Calculations on monoclinic (P21/c) HfO2 with La on 6.25% of the cation sites and Ta on 6.25% of the cation sites (clamped to the polar phase's (001) plane at +2% biaxial strain, in its own lowest orientation, one quasi-random Hf28La2Ta2O64 cell) with PBEsol (remark: not checked against measurements) yield a mean static permittivity (at fixed strain) of 20.1, a static permittivity normal to the film (at fixed strain, with its long axis in the film's plane and its twofold axis in the film's plane) of 23.3, a mean optical permittivity of 5.00, a lowest principal static permittivity (at fixed strain) of 16.5, a middle principal static permittivity (at fixed strain) of 20.2 and a highest principal static permittivity (at fixed strain) of 23.7. Calculations on ZrO2 (Pca2₁) doped with Ce at 6.25% of the cation sublattice ((111) film at +1% biaxial strain, one quasi-random Zr30Ce2O64 cell) with PBEsol (remark: not checked against measurements) yield a mean static permittivity (at fixed strain) of 29.0, a static permittivity normal to the film (at fixed strain) of 28.4, a mean optical permittivity of 5.67, a static permittivity along the long axis a (at fixed strain) of 24.3, a static permittivity along b (at fixed strain) of 31.6 and a static permittivity along the polar axis c (at fixed strain) of 31.2.